With HISS, we obtain for Al$_3$Ni$_2$Ti (P4/mmm, No. 123) a calculated energy gap of 0.00 eV.